Calculated properties

At the MACE-MPA-0 (machine-learned potential) level, Ag2PdAl3 in P3m1 shows an elastic tensor component C44 of 22.43 GPa, a ν (Hill average) of 0.353, a polycrystalline P-wave velocity of 4.072 km/s, a polycrystalline transverse sound velocity of 1.939 km/s and a Debye temperature from elastic wave velocities of 255.3 K.
According to PET-OMAD-S (machine-learned potential), CdSnSSe in P2/m, #10 (-1.6% isotropic strain within the (001) plane) has an E_strained − E_unstrained of 3.040 meV per atom and a mean in-plane stress σ_∥ (positive = tensile) of -1.328 GPa.
At the HSE06+D3(BJ) level, C4N5Te3 in P-1 shows a computed band gap E_g of 0.00 eV.
At the r²SCAN+D3(BJ) level, OsBi6O12 in R-3 shows a formation energy from the elements of -1.29 eV per atom.
At the GAM level, Al10Ni2NbTaTi2 in I4/mmm, #139 shows a volume of 15.1 Å3/atom.
At the PBEsol+DMFT level, FeMo4 in I4/m, #87 shows a computed band gap E_g of 0.00 eV.
According to SevenNet-l3i5 (machine-learned potential), Cu5RhPt4 in C2/m, #12 (remark: without LO-TO splitting) has an ω_max(Γ) of 207 1/cm.
According to r2SCAN, RuCs2I6 in Fm-3m, #225 has a mass per unit volume of 4.917 g/cm3, a mean NN distance of 3.018 Å, a unit-cell parameter a of 11.51 Å and a mean distance between the cesium site and the 12 closest atoms of 4.072 Å.
At the r2SCAN level, Ir2SrO6 in P-31m, #162 (uniaxial strain ε = +0.75% along [0001]) shows a unit-cell parameter a of 5.298 Å, a c-axis length of 5.239 Å, a mass per unit volume of 7.406 g/cm3, a mean NN distance of 2.031 Å, a shortest O nearest-neighbour distance of 1.967 Å and a maximum first-shell bond length around oxygen of 1.967 Å.
At the HSE06 level, CuHfSiAs in P4/nmm, #129 (+2.25% shear deformation between [001] and [100]) shows an average DOS within approximately ±0.2 eV of the Fermi level of 0.102 states/eV per atom.
According to rVV10, C10H6As4Te4 in Fmmm, #69 has a volume of 19.0 Å3/atom.
At the r2SCAN level, Rh2NbMg in Fm-3m, #225 shows a volume of 15.3 Å3/atom.
At the HSE06 level, CoNbSe2 in P-4m2, #115 (+3.6% isotropic strain within the (001) plane) shows a net spin moment of 0.13 μB per atom.
According to SevenNet-0 (machine-learned potential), GaZnV in P63/mmc, #194 (at 6 gigapascals) has a volume of 13.5 Å3/atom.
According to MACE-MPA-0+D3(BJ) (machine-learned potential), Sn3S2Se4 in P-3m1, #164 (ordered P-3m1 structure with 33% unlike-atom pairs) has a volume of 24.7 Å3/atom.
At the EV93 level, VTa2O6 in P42/mnm, #136 (+1% isotropic strain within the (001) plane) (remark: not the ground state) shows a largest atomic spin magnetic moment of 2.432 μ_B and a median optical transition energy of 1.754 eV.
At the r2SCAN level, Ga3Ru2Ti3 in P-62m, #189 shows an average DOS within approximately ±0.2 eV of the Fermi level of 0.654 states/eV per atom.
At the r2SCAN level, 8H-SiC (-1.6% isotropic strain within the (11-20) plane) shows a directional harmonic mean hole mass ⟨1/m_h*⟩⁻¹ of 0.572 m₀, an E_strained − E_unstrained of 9.801 meV per atom and a mean in-plane stress σ_∥ (positive = tensile) of -9.591 GPa. As measured, unstrained SiC (4H, P63mc) has a hole mass of 1 m_e (300 K).
At the r²SCAN+rVV10 level, Ge2PbCl7F in Cm, #8 (keeping the Ge2SnCl7F lattice) shows an effective mass of electrons of 0.89 m₀.
According to HSE06, Mo2W3Ta2 in R-3m, #166 (+2% isotropic strain within the (0001) plane) has a computed band gap E_g of 0.00 eV.
According to MACE-MPA-0 (machine-learned potential), Sn3In2Cu3 in R-3m, #166 has a volume of 21.5 Å3/atom.
According to PBEsol, CuCoTi4 in P4/mmm, #123 (-1% isotropic strain within the (110) plane) has a net spin moment of 0.04 μB per atom.
At the SevenNet-0 (machine-learned potential) level, SnHf2 in P63/mmc, #194 shows a shear modulus (VRH average) of 17.31 GPa, a Hill Young's modulus E_H of 49.37 GPa, an elastic tensor component C11 of 137.4 GPa, an elastic tensor component C12 of 117.6 GPa, an elastic tensor component C13 of 76.98 GPa and an elastic tensor component C33 of 184.8 GPa.
According to HSE06, PtAgCu2 in P2/m has a computed band gap E_g of 0.00 eV.
At the r2SCAN level, SrLa2Cu3Ag3 in P-62m (+0.8% uniaxial strain along [11-20]) shows an average transverse strain of -0.342 %.
At the MACE-MPA-0 (machine-learned potential) level, Ir2Cu2Ag2Ni in P1, #1 (ordered P1 structure with 68% unlike-atom pairs) shows a formation energy from the elements of 0.31 eV per atom.
According to r2SCAN, V3Mo2 in R-3m (+3% uniaxial strain along [11-20]) has an average DOS within approximately ±0.2 eV of the Fermi level of 0.938 states/eV per atom, an E_strained − E_unstrained of 5.141 meV per atom and a uniaxial stress (+ tensile, − compressive) of 3.182 GPa.
At the r²SCAN+SOC level, Pd6Si in P4/mmm, #123 (at 2 gigapascals) shows a volume of 14.9 Å3/atom.
At the r²SCAN+D3(BJ) level, PdN2F14 in I4/m (+1.5% biaxial strain in the (001) plane) shows a computed band gap E_g of 2.75 eV.
According to PET-OMat-S (machine-learned potential), PdFe3Sc4 in Cmmm, #65 (remark: doubtful: it relaxed to a cell whose proportions differ from the given one's by over 8%) has a lowest Γ-point phonon frequency excluding acoustic modes (imaginary reported as negative) of 108.0 1/cm.
According to PBEsol, Cu3Pt5 in Cmmm, #65 has a formation energy from the elements of -0.10 eV per atom.
According to RPA@r²SCAN, SnRh7 in Fm-3m, #225 (remark: doubtful: it includes the strain energy of another functional's geometry) has a formation energy from the elements of -0.15 eV per atom.